At the r²SCAN level, Li2Cu7NbV2Te12 (Cmm2) shows a crystal density of 5.58 g/cm³, a signed distance to the hull of all other phases (positive above) of 63 meV atom⁻¹ and an E_coh of 3.44 eV per atom.